Simulation summary

Ta2CoRu5 [I4/mmm] by r²SCAN+rVV10 => density of states within about 0.4 eV of the Fermi energy 1.060 states/eV per atom
C1 Cr2 Ge1 La1 Si1 [No. 99] by MN15-L => density of states within about 0.4 eV of the Fermi energy 0.493 states/eV per atom, spin polarization ratio near the Fermi energy 58.83 %, maximum atom-resolved spin moment 2.643 μB
Co1 Fe1 Pt2 [No. 123] by DFT (r2SCAN) => density of states within about 0.4 eV of the Fermi energy 0.485 states/eV per atom, spin polarization ratio near the Fermi energy -39.31 %, highest zone-center phonon frequency of the computed cell 244.2 1/cm, maximum atom-resolved spin moment 3.379 μB
In5 Mg2 Ni4 Sn1 [No. 111] by DFT (LDA) => density of states within about 0.4 eV of the Fermi energy 0.473 states/eV per atom, enthalpy of mixing ΔH_mix from the P-43m end members Ni₄Mg₃In₅ and Ni₄In₅Sn₃ -3.157 meV/atom
WB2 [Cmmm] by HISS => density of states within about 0.4 eV of the Fermi energy 0.356 states/eV per atom
tungsten triselenide [No. 74] by DFT (r2SCAN) => density of states within about 0.4 eV of the Fermi energy 0.510 states/eV per atom, highest zone-center phonon frequency of the computed cell 292.9 1/cm
Zr2SeS [Imma] by hybrid DFT (HSE06) => density of states within about 0.4 eV of the Fermi energy 0.470 states/eV per atom, highest zone-center phonon frequency of the computed cell 292.7 1/cm
Ba2Pt2ZnCd [C2/m] by DFT (r2SCAN) => density of states within about 0.4 eV of the Fermi energy 0.431 states/eV per atom, highest zone-center phonon frequency of the computed cell 177.6 1/cm, enthalpy of mixing ΔH_mix from the P63/mmc end members BaPtZn and BaPtCd -0.820 meV/atom
ordered La₂Pt₂Mg₀.₅Cd₀.₅ [No. 12] by WC => density of states within about 0.4 eV of the Fermi energy 0.715 states/eV per atom
Co1 Mo1 [No. 51] by HISS => density of states within about 0.4 eV of the Fermi energy 0.628 states/eV per atom
Pb9 Se1 Te2 [No. 12] by AM05 => density of states within about 0.4 eV of the Fermi energy 0.522 states/eV per atom
CrSb2 [I4/mcm] by SCAN => density of states within about 0.4 eV of the Fermi energy 0.593 states/eV per atom, spin polarization ratio near the Fermi energy 18.50 %, maximum atom-resolved spin moment 3.503 μB [experiment: CrSb2 (phase not stated): ordered moment 1.94 μB (for Cr, 4 K, neutron diffraction)]
Hf2 N6 Ti3 Zr1 [No. 12], P = 12 GPa by r²SCAN+rVV10 => density of states within about 0.4 eV of the Fermi energy 0.360 states/eV per atom
S8 Ta1 V2 W1 [No. 25], +2.4% biaxial (010) strain at constant perpendicular cell length by r²SCAN+D3(BJ) => density of states within about 0.4 eV of the Fermi energy 0.279 states/eV per atom, spin polarization ratio near the Fermi energy -29.16 %, maximum atom-resolved spin moment 1.340 μB, strain-induced change in total energy 15.93 meV/atom, mean in-plane stress (negative in compression) 5.619 GPa
Hf1 Mo1 S8 Sn2 [No. 12] by r²SCAN+SOC => density of states within about 0.4 eV of the Fermi energy 0.433 states/eV per atom
vanadium(III) fluoride [No. 221] by DFT (PBEsol) => density of states within about 0.4 eV of the Fermi energy 0.590 states/eV per atom, spin polarization ratio near the Fermi energy 99.98 %, maximum atom-resolved spin moment 1.609 μB
Al1 Co3 Y1 Zr1 [No. 160] by r²SCAN+rVV10 => density of states within about 0.4 eV of the Fermi energy 0.912 states/eV per atom, enthalpy of mixing ΔH_mix from the R-3m end members Zr₂Co₃Al and Y₂Co₃Al 30.69 meV/atom
As3 B2 In2 Sb1 [No. 8] by DFT (r2SCAN) => density of states within about 0.4 eV of the Fermi energy 0.148 states/eV per atom
La1 Mg1 Pt2 Sc1 [No. 22] by HSE12s => density of states within about 0.4 eV of the Fermi energy 0.588 states/eV per atom
Cu1 Pd1 Zn2 [No. 59] by r²SCAN+SOC => density of states within about 0.4 eV of the Fermi energy 0.298 states/eV per atom
As1 Bi1 Se2 Zr2 [No. 8] by OFR2 => density of states within about 0.4 eV of the Fermi energy 0.215 states/eV per atom
Al9 Cu1 Mo2 [No. 149] by MS-PBEl => density of states within about 0.4 eV of the Fermi energy 0.469 states/eV per atom
Cd1 In1 Ti10 [No. 12], under uniaxial strain of -3% in the [100] direction, other dimensions fixed by optPBE-vdW => density of states within about 0.4 eV of the Fermi energy 1.359 states/eV per atom, strain-induced change in total energy 7.781 meV/atom, uniaxial stress σ (positive in tension) -4.040 GPa
N2 Ru1 Ta1 [No. 150] by HSEsol+SOC => density of states within about 0.4 eV of the Fermi energy 0.299 states/eV per atom